Calculated properties

Ca2IrPd3Ga4 (P-4m2), neutral Ir-on-Pd antisite (4-fold site), 30-atom cell, from the pure elements / HSE06 (remark: doubtful: it includes the strain energy of another functional's geometry) / formation enthalpy 0.36 eV
monoclinic YSc3In2N6 (C2), neutral N vacancy (site 3 of 3), pure-element reservoirs, 36-atom supercell / PBEsol / formation enthalpy 2.78 eV
Sr2As (I4/mmm), neutral Sr vacancy (9-fold site), 30-atom cell, As-rich / PBEsol / formation enthalpy 0.02 eV
cubic MoPtNi4 (F-43m), neutral Ni vacancy, pure-element reservoirs, 24-atom supercell / r2SCAN+rVV10 / formation enthalpy 0.90 eV
trigonal Ca2PbI6 (P-31m), neutral O interstitial, pure-element reservoirs, 27-atom supercell / LDA (remark: doubtful: it includes the strain energy of another functional's geometry) / formation enthalpy -1.03 eV
TiTa3V8 (P3m1), neutral V vacancy (site 1 of 4), 36-atom cell, from the pure elements / HSE06 (remark: doubtful: it includes the strain energy of another functional's geometry) / formation enthalpy 2.85 eV
hexagonal CaMn6As4 (P-6m2), neutral Mn vacancy (11-fold site), pure-element reservoirs, 33-atom supercell / r²SCAN (remark: not the ground state) / formation enthalpy 0.80 eV
tetragonal CdHg2ZnTe4 (P-4m2), neutral Te self-interstitial, pure-element reservoirs, 32-atom supercell / r²SCAN / formation enthalpy 1.65 eV
orthorhombic W3Ru3Pt2 (Pmmm), neutral antisite Pt on the W sublattice (next to 4 Pt, 4 Ru and 4 W), pure-element reservoirs, 32-atom supercell / HSE06 (remark: doubtful: it includes the strain energy of another functional's geometry) / formation enthalpy -0.21 eV
Pb7S3Se4 (Cm), neutral Pb interstitial, 42-atom cell, from the pure elements / LAK (remark: doubtful: it includes the strain energy of another functional's geometry) / formation enthalpy 3.74 eV
trigonal TaNb7N4 (P3m1), neutral antisite Nb on the Ta sublattice, pure-element reservoirs, 48-atom supercell / OFR2 (remark: doubtful: it includes the strain energy of another functional's geometry) / formation enthalpy -0.07 eV
monoclinic TaNb7AsP7 (P2), neutral Nb vacancy (site 3 of 5), pure-element reservoirs, 32-atom supercell / r2SCAN+SOC (remark: doubtful: it includes the strain energy of another functional's geometry) / formation enthalpy 4.45 eV
rhombohedral Na2AgPbCl6 (R3), neutral Cl vacancy (site 1 of 2), pure-element reservoirs, 30-atom supercell / PBEsol / formation enthalpy 0.90 eV
Fe3Co2Ni7 (Amm2), neutral Co vacancy, 24-atom cell, from the pure elements / r²SCAN / formation enthalpy 1.82 eV
tetragonal Nb14VPt (P4/mmm), neutral Nb vacancy (site 4 of 5), pure-element reservoirs, 32-atom supercell / r²SCAN / formation enthalpy 3.21 eV
hexagonal Ga4Se3S (P-6m2), neutral antisite Ga on the Se sublattice (site 3 of 3), pure-element reservoirs, 48-atom supercell / rVV10 / formation enthalpy 2.75 eV